r2SCAN gives TaCu3Po4 (P-42m, No. 111) an energy of formation of -0.01 eV per atom.
r2SCAN predicts that AlSiCN (Pmn21) has an energy of formation of -0.94 eV per atom.
r²SCAN+rVV10 predicts that Mo4C15O3N4Cl8 (Amm2, No. 38) has an energy of formation of -0.55 eV per atom.
r2SCAN predicts that CdGe3Te4 (R3m) has an energy of formation of -0.13 eV per atom.
HSE06 gives CdPtO3 (Pmma, No. 51) an energy of formation of -0.75 eV per atom.
r2SCAN predicts that Os2Si (Fm-3m, No. 225) has an energy of formation of 0.22 eV per atom.
r2SCAN gives YAgTe2 (P-421m, No. 113) an energy of formation of -1.09 eV per atom.
r2SCAN predicts that CaAl2Ge2 (Pnma) has an energy of formation of -0.38 eV per atom.
HSE06 gives Li3Nb3MoRu4Ge4 (R3m, No. 160) an energy of formation of -0.52 eV per atom.
r2SCAN gives Ni3Ga2Si (P6/mmm, No. 191) an energy of formation of -0.34 eV per atom.
HSE06 predicts that chrysoberyl (beryllium aluminate) has an energy of formation of -3.09 eV per atom. In experiments on BeAl2O4 (Pnma), the formation enthalpy is -2300.8 kJ/mol (chrysoberyl, 298.15 K).
r2SCAN predicts that Ba2BeTe3 (Pnma, No. 62) has an energy of formation of -1.50 eV per atom.
r2SCAN gives potassium (K) (P63/mmc, No. 194) an energy of formation of 0.00 eV per atom.
r2SCAN gives K2Ge2O3 (I213) an energy of formation of -1.60 eV per atom.
PBE0 predicts that Sr2LaTa3O11 (Pn-3, No. 201) has an energy of formation of -3.08 eV per atom.
r2SCAN predicts that vanadium nitride (VN) (P63mc, No. 186) has an energy of formation of -0.97 eV per atom. Experimentally, VN (B1, Fm-3m) has a formation enthalpy of -217.3 kJ/mol.